Simulation summary

* Li2TeCl6 (P-31m, #162): r²SCAN shifted to the HSE06 gap+SOC refractive index at 589 nm (E ⊥ c) 2.28, n (E ∥ c, λ = 589 nm) 2.21
* C8H6Br4 (P21/c, #14): r²SCAN+rVV10 shifted to the HSE06 gap n(589 nm) at 3° from c 1.80, refractive index (589 nm, nearly ⊥ bc plane) 1.96, RI at 589 nm (along b) 2.09
* C8H12N6O7 (P21): r²SCAN+rVV10 shifted to the HSE06 gap refractive index at 589 nm normal to the bc plane 1.68, RI at 589 nm (along b) 1.72, n (E ∥ c, λ = 589 nm) 1.89
* SrAl2Se4 (Cccm, #66): r²SCAN+rVV10 shifted to the HSE06 gap refractive index n_a at 589 nm 2.44, RI at 589 nm (along b) 2.33, n (E ∥ c, λ = 589 nm) 2.33
* BaCoO3 (Cmcm): r²SCAN+U shifted to the HSE06 gap refractive index n_a at 589 nm 2.27, RI at 589 nm (along b) 2.26, n (E ∥ c, λ = 589 nm) 2.54
* C20H20Br4O8 (P-1, #2): r²SCAN+rVV10 shifted to the HSE06 gap n(589 nm) at 32° from c 1.65, refractive index at 589 nm for light polarized at 38° to b 1.81, refractive index for 589 nm light polarised at an angle of 31° to the a-axis 3.47
* CsGdZnS3 (Cmcm, #63): r²SCAN+rVV10 shifted to the HSE06 gap refractive index n_a at 589 nm 2.31, RI at 589 nm (along b) 2.19, n (E ∥ c, λ = 589 nm) 2.31
* C8H2Cl2N2O2 (Pnma, #62): r²SCAN+rVV10 shifted to the HSE06 gap refractive index n_a at 589 nm 2.26, RI at 589 nm (along b) 1.49, n (E ∥ c, λ = 589 nm) 2.18